DFT-r2SCAN predicts that LaNiZn (space group P-62m) (treated as non-magnetic) has a volumetric mass density of 7.38 g/cm3, an energy of cohesion of 3.70 eV per atom and a N(EF) of 0.702 per eV per atom.